DFT results

β-Ga2O3 (C2/m) with F on 1.11% of the O sites (6.3×10²⁰ cm⁻³), periodic array of neutral dopants, site beside 3 Ga (1 of them tetrahedral), at the undoped r2SCAN lattice, site symmetry m; r2SCAN meta-GGA (remark: not checked against measurements; another form is close in energy, and other methods may prefer it); mean nearest-neighbor distance of F 2.092 Å; shortest nearest-neighbor distance of F 1.934 Å; longest nearest-neighbor distance of F 2.171 Å; displacement of F from the lattice site 0.11 Å; mean nearest-neighbor distance of the replaced atom in the undoped host 1.909 Å; mean linear lattice strain if the cell were freed 0.165 %
dried amorphous SiO2, with strained, exposed Si and 1.4 free OH per nm², reaction HfCp(NMe2)3 → Hf(C5H5)(NMe2)2* + NMe2* (opening one of the surface's Si-O bonds; HfCp(NMe2)3 = (cyclopentadienyl)tris(dimethylamido)hafnium), 1.45 nm² cell; ωB97M-V//r2SCAN+rVV10 (remark: r2SCAN+rVV10 missed its lab check on barriers; a lower path may exist; an unconfirmed saddle; one patch of a glass that a learned potential made; the adsorbed molecule has a nearly broken bond; the slab has a lower form); activation barrier (from the adsorbed state) 1.32 eV
ethylene glycol adsorbed on hydroxylated α-Al2O3(0001), with 15.3 bridging OH per nm², adsorbed without dissociation, 0.73/nm²; r2SCAN+rVV10; shortest hydrogen bond (O-H···O, from the adsorbate's H to the acceptor) 1.69 Å; largest change in O-H bond length on adsorption 0.028 Å
pair of neutral Rb and Mo atoms in vacuum, lowest unrestricted SCF solution located; scalar-relativistic r2SCAN; net number of unpaired spins (0.8 Å apart) 1; net number of unpaired spins (0.9 Å apart) 1; net number of unpaired spins (1 Å apart) 3; net number of unpaired spins (1.1 Å apart) 3; net number of unpaired spins (1.2 Å apart) 3; net number of unpaired spins (1.3 Å apart) 3
gas-phase ion-pair formation e⁻ + AlCl2(OiPr) → AlCl2⁻ + OiPr⁺ (rearranged) + e⁻; ωB97M-V//ωB97X-D3(BJ) (remark: not checked against measurements); thermochemical threshold energy at 0 K 8.07 eV
gas-phase proton-transfer reaction WO2Cl2 + HI → WO2ClI + HCl; ωB97X-D3(BJ); W-I distance (new bond in the first product) 2.58 Å; W-I Mayer bond order (new bond in the first product) 1.13; Hirshfeld charge on the W in the first product 0.70 e; H-Cl distance (new bond in the second product) 1.28 Å; H-Cl Mayer bond order (new bond in the second product) 0.99
hydrogen-covered silicon (111) surface, reaction SiCl2(g) + H* → SiHCl2* (insertion in a surface bond) at a surface Si atom, slab model with a 1.15 nm² lateral cell; transition-state theory on RPBE//r2SCAN+rVV10 (remark: not checked against measurements); log10 of the rate of crossing the barrier in s⁻¹ (from the gas at 1 Torr, per free site, 400 °C) -4.5; log10 of the rate of crossing the barrier in s⁻¹ (from the gas at 1 Torr, per free site, 600 °C) -3.1; log10 of the rate of crossing the barrier in s⁻¹ (from the gas at 1 Torr, per free site, 800 °C) -2.2; log10 of the rate of crossing the barrier in s⁻¹ (from the gas at 1 Torr, per free site, 1000 °C) -1.5
dissociative electron ionisation of an isolated GaH2(NH3) molecule into GaH(NH3)⁺, atomic hydrogen and 2 outgoing electrons; B2GP-PLYP-D3(BJ)//ωB97X-D3(BJ) (remark: not checked against measurements); thermochemical threshold energy at 0 K 8.85 eV
gas-phase dissociative electron attachment e⁻ + ZnHEt → ZnH + C2H5⁻; B2GP-PLYP-D3(BJ)//ωB97X-D3(BJ) (remark: not checked against measurements); thermochemical threshold energy at 0 K 3.15 eV
amorphous Si3N4 with 4.3 × 10¹⁴ F/cm² and 4.3 × 10¹⁴ NH/cm², etch step (*N)SiF3 + H(g) → *NH + SiF3(g) (H• breaking the last Si-N back bond, from the N side; once the site has reacted with 2 HF), at a site with one Si that starts bonded to F at 1.57, F at 1.58, F at 1.58 and N at 1.67 Å, whose 1.67 Å bond breaks, 1.16 nm² cell; r2SCAN+rVV10 (remark: one patch of a glass that a learned potential made; one site of one small amorphous model; the surface is metastable, as it has a lower form); zero-point correction to the activation barrier (from the adsorbed state) 0.06 eV; zero-point correction to the transition-state energy (relative to the separated reactants) 0.09 eV; zero-point correction to the adsorption energy before reaction 0.03 eV
polar orthorhombic (Pca21) ZrO2 with La on 6.25% of the cation sites and compensating vacancies on 1.56% of the O sites, with the dopants filling adjacent cation planes in turn, normal to the polar phase's c axis, stress-free, Zr30La2O63 cell, uniform polarization reversal with oxygen crossing the cation planes, through Pbcm; r2SCAN+rVV10; mean travel of the anions relative to the cations 0.661 Å; effective charge of an anion over its travel -2.02 e
HfO2 in the polar orthorhombic Pca2_1 structure with Y replacing 6.25% and Ti replacing 3.12% of the cations, charge-balanced by vacancies on 1.56% of the O sites, stress-free boundary conditions, one quasirandom Hf29Y2TiO63 simulation cell, whole-cell polarization switching that swaps polar and spacer layers; DFT (PBEsol) (remark: not checked against measurements); energy of the reversed state relative to the start, with the dopants left in place 8.7 meV per formula unit; spontaneous polarization (half the charge switched along c) 50.0 μC/cm²
HfO2 (polar orthorhombic, No. 29) doped with Al and Ta on 12.5% and 12.5% of the cation sites respectively, unstressed, one Hf24Al4Ta4O64 SQS, uniform polarization inversion, polar → tetragonal → reversed polar; DFT (PBEsol) (remark: the same calculation in r2SCAN+rVV10 missed its lab check; the tetragonal structure is no minimum here, so the path may pass by others; real films switch at far lower fields); intrinsic coercive field from the path's steepest slope (forward) 11.6 MV/cm; intrinsic coercive field from the path's steepest slope (backward) 32.0 MV/cm
Al(CH3)2Cl2 on Al/Ni-terminated NiAl(110); r2SCAN+rVV10//rev-vdW-DF2 (remark: the same calculation in rev-vdW-DF2 missed its lab check); formation energy (against Al(s), CH4(g), HCl(g) and H2(g)) -2.03 eV
a-InGaZnO (In:Ga:Zn = 5:1:6), Zn atom (bonded to 4 O at 1.93 to 2.00 Å), quenched sample no. 3, free of defects; r2SCAN with semicore states (remark: such values missed their lab check; a learned potential made the glass); quadrupole coupling C_Q of ⁶⁷Zn 24.0 MHz
bare Ru(0001) versus amorphous HfO2 with 6.7 OH per nm², initial uptake of HfI4 after the inhibitor acetylacetone (enol) (100 Pa; a layer with a one-molecule gap in each cell wherever it stays), precursor at 10 Pa; transition-state theory on rev-vdW-DF2//r2SCAN+rVV10 (no better than guessing on published processes) (remark: this method missed its lab check on sticking probabilities; first steps on ideal surfaces, not a film's selectivity; one patch of a glass that a learned potential made; this approach missed its lab check on selectivity; uptake on HfO2 is rough; uptake on Ru(0001) may be too high); log10 of the uptake rate on Ru(0001) over that on HfO2 (150 °C) 7.2; log10 of the uptake rate on Ru(0001) over that on HfO2 (250 °C) 6.9
D022 Al3Nb(112) / 7.3 O atoms per nm² / D022 Al3Nb(112) junction, bottom layer named first, in-plane close-packed rows parallel, upper lead aligned with lower lead; r2SCAN + Landauer transport (remark: this method missed its lab check on sharp joins of pure metals; an idealized interface; sensitive to the cell, as the crystal has few channels; it has moments that may be an artifact); specific resistance of one spin channel alone (spin up) 20.6 fΩ m²; specific resistance of one spin channel alone (spin down) 25.4 fΩ m²
cyclo[CH2CH2CH2CHCH] adsorbed on Mo(111); detailed balance with unit sticking on optB88-vdW//rev-vdW-DF2 (remark: the same calculation in rev-vdW-DF2 missed its lab check on binding energies); log10 of the desorption rate constant in s⁻¹ (200 °C) 0.4; log10 of the desorption rate constant in s⁻¹ (300 °C) 3.5; log10 of the desorption rate constant in s⁻¹ (400 °C) 5.6
SiO2:N on Si(110), Si dangling bond (backed by three Si, a centre of the Pb family) near the interface, at a depth of 1.0 Å in the Si from interface 2; TASK (remark: one site in one model; the same calculation in HSE06 failed its lab check); transition level above valence band of Si (0/-1) 0.64 eV
second intermediate in the aqueous cleavage of the Si-N bond of Si(OH)3-N(SiH3)2 (a cluster model of silicon nitride) by water, 3 further explicit waters, in pure water, associative path; at this point: adduct; B3LYP-D4/C-PCM; Si-N distance (bond to the leaving group) 2.065 Å
ZrHfO4 [Cmmm, No. 65], Y_Hf defect; DD-RSH-CAM (remark: a lower state may be missing; the carriers may be the host's own; a charge may not be stable; a further charge may be stable; this method missed its lab check); highest stable charge 1 e
clean NiSi(010) surface (indexed in Pnma with b as the shortest axis), surface Si atom (bonded to 4 Ni and Si, and to Sn of the adsorbate; 0.1 Å above the adsorbate-free surface's top heavy atom) beside reacted SnCl4 (split into Cl2Sn (on Ni and Si) and 2 × Cl (on Si)), coverage = 0.89/nm2; r2SCAN on r2SCAN+rVV10 geometries (remark: the thin slab distorts; the surface is metastable, as it has a lower form; other products may be lower); Bader charge of Si (ground state) 0.13 e; Bader charge of Si (with the core hole, counting its charge) -0.60 e
Sm-doped tetragonal (P42/nmc) HfO2 with Sm on 6.25% of cation sites and compensating vacancies on 1.56% of O sites, cell and ions relaxed to zero stress, single Hf30Sm2O63 SQS cell; r2SCAN meta-GGA (remark: not checked against measurements; the tetragonal cell is distorted, and is tetragonal only on average); mean optical permittivity 4.70
H_i in low-density a-InGaZnO4 (ρ = 4.75 g/cm³); r2SCAN meta-GGA (remark: a learned potential made the glass; not checked against measurements; some of its traps are shallow in r2SCAN, and may ionise in a larger cell); standard deviation over sites of the energy as a hydroxyl beside two trapped electrons less that as a hydride (charge -1) 0.43 eV
CoSi2 [Fm-3m], fluorite-type structure, in shear on (111) along [-1-12], other stresses relaxed; r2SCAN meta-GGA (remark: past the first instability in r2SCAN); true shear stress (at 35% shear strain) 20.1 GPa; true shear stress (at 38.5% shear strain) 21.6 GPa; true shear stress (at 42% shear strain) 21.9 GPa
rutile TiO2 with 2 Al for Ti and 1 O vacancy in 16 formula units, lowest arrangement found, (101) film at +2% biaxial strain, space group P1, the ideal rutile cell's axes; PBEsol on r2SCAN+rVV10 geometries (remark: not checked against measurements; the rutile cell can't hold a distortion that may lower it; for one orientation of the dopants); mean Born effective charge of Al along a 3.89 e; mean Born effective charge of Al along b 3.92 e; mean Born effective charge of Al along c 3.50 e; mean Born effective charge of Ti along a 5.26 e; mean Born effective charge of Ti along b 5.32 e; mean Born effective charge of Ti along c 6.98 e
gaseous Hf(OiPr)3⁻, singlet, anion of: triisopropoxohafnium; ωB97X-D3(BJ); Hf-O distance (center to ligand) 1.955 Å; smallest O-Hf-O angle 119 degrees; largest O-Hf-O angle 121 degrees
hexagonal La2O3 [P-3m1, No. 164], Zr_La defect; DD-RSH-CAM (remark: this charge state isn't settled); distance from the Zr atom to its nearest neighbour, O (charge +1) 2.02 Å; displacement of the Zr atom from the lattice site (charge +1) 0.25 Å; distance from the Zr atom to its nearest neighbour, O (charge -1) 2.04 Å; displacement of the Zr atom from the lattice site (charge -1) 0.52 Å
gas-phase dissociative electron attachment e⁻ + MoO2Cl(NEtMe) → MoO2(NEtMe) + Cl⁻; PBE0-D3(BJ)//ωB97X-D3(BJ) (remark: not checked against measurements); thermochemical threshold energy at 0 K 0.81 eV
GaN (P63mc) with Ge on 2.78% of the N sites (1.2×10²¹ cm⁻³), periodic array of neutral dopants, at the undoped r2SCAN lattice, no spin-orbit coupling; LAK on r2SCAN geometries (remark: not checked against measurements; the valence band edge is ill-defined); computed mean energy of the second-lowest minority-spin impurity band in the gap (above the valence band edge) 1.09 eV; computed bottom of the second-lowest minority-spin impurity band in the gap (above the valence band edge) 0.84 eV; computed top of the second-lowest minority-spin impurity band in the gap (above the valence band edge) 1.61 eV; filling of the second-lowest minority-spin impurity band in the gap 87 %; share on Ge of the second-lowest minority-spin impurity band in the gap 31 %; share on Ge's neighbors of the second-lowest minority-spin impurity band in the gap 28 %
solid In(acac)3, molecular crystal, space group P21/c, 4 formula units per primitive cell, hypothetical packing copied from the Cr analogue; rev-vdW-DF2; mean In-O bond length 2.162 Å; shortest intermolecular O-H contact 2.29 Å; shortest intermolecular C-H contact 2.72 Å; shortest intermolecular H-H contact 2.21 Å; shortest intermolecular In-C contact 4.33 Å
hydroxylated anatase TiO2(001), with 4.7 terminal OH per nm², C atom (in C4H12N, which has no bond to the surface; bonded to 2 H and 2 C; one of 2 alike) of reacted BuNH2 (turned into C4H12N (with H from the slab, with no bond to the surface)), coverage 0.78 per nm²; PBEsol ΔSCF on r2SCAN+rVV10 geometries (remark: the real surface's full reconstruction is left out; other products may be lower); core-level C 1s binding energy (from the vacuum level of the adsorbate-free surface, calibrated to one measured line) 290.60 eV